| Formula | Space group | Case | Functional | Result |
|---|---|---|---|---|
| CsKMoOF5 | Imm2 | under biaxial strain of +2% in the (010) plane | HSE06 hybrid DFT | max. atomic spin moment ms 0.909 μ_B; energy relative to the unstrained structure 0.040 meV per atom; average in-plane stress (tensile positive) 0.253 GPa |
| Cu5Cd2Al | I4/mmm | - | r2SCAN+SOC | heat of formation -0.05 eV/atom |
| Ni5Si2 | C2/c | in the Pd5Si2 lattice | r2SCAN meta-GGA | average nearest-neighbor distance ⟨dNN⟩ 2.335 Å; Ni-site bond distance averaged over the first neighbor shell 2.562 Å |
| zinc-blende SiGe | F-43m | - | GFN1-xTB (tight binding) | energy per atom referenced to the P4322 atomic arrangement 19.02 meV per atom |
| TaRe2Se4Te2 | P3m1 | - | r2SCAN+D3(BJ) | average DOS within approximately ±0.2 eV of the Fermi level 0.786 states/eV per atom |
| ordered W0.75Mo0.25O3 | I4mm | - | r2SCAN meta-GGA | average volume per atom 14.0 A^3/atom |
| Ta15Co | Cmmm | - | GGA-PBEsol | incompressibility 208 GPa |
| Cs6OSe2 | P-3m1 | at 1.5 GPa | GGA-PBEsol | average volume per atom 34.4 A^3/atom |
| C12H8O4S4 | C222_1 | +2.4% biaxial strain in (001), no Poisson relaxation | r2SCAN+D3(BJ) | average nearest-neighbor distance ⟨dNN⟩ 1.263 Å; minimum distance from O to its nearest neighbors 0.973 Å; longest O–X distance (X = first-shell neighbor) 1.449 Å |
| Mg3Cd2ZnTe6 | P-4m2 | - | HSE06 hybrid DFT | calculated minimum direct energy gap 2.334 eV |
| MgCd3Zn2O6 | Cm | - | r2SCAN meta-GGA | average volume per atom 13.9 A^3/atom |
| WCr2PtC | P4/mmm | +1% biaxial strain in the (001) plane, other dimensions held | DFT-LDA | average DOS within approximately ±0.4 eV of the Fermi level 0.988 states/eV per atom; max. atomic spin moment ms 1.135 μ_B |